[r²SCAN] Ti2CoRh [P4/mmm]: mean Bader basin volume (Ti) = 9.8 Å³, mean Bader basin volume (Co) = 16.6 Å³, mean Bader basin volume (Rh) = 20.1 Å³
[r2SCAN+U] V4BaO9 [#13]: mean Bader basin volume (Ba) = 24.0 Å³, mean Bader basin volume (V) = 7.0 Å³, mean Bader basin volume (O) = 12.9 Å³
[r2SCAN+rVV10] Na2U3S8 [C2/m]: mean Bader basin volume (Na) = 10.4 Å³, mean Bader basin volume (U) = 18.9 Å³, mean Bader basin volume (S) = 34.1 Å³
[r²SCAN] BaHfGeO5 [C2/c]: mean Bader basin volume (Ba) = 23.5 Å³, mean Bader basin volume (Hf) = 10.1 Å³, mean Bader basin volume (Ge) = 8.1 Å³, mean Bader basin volume (O) = 15.4 Å³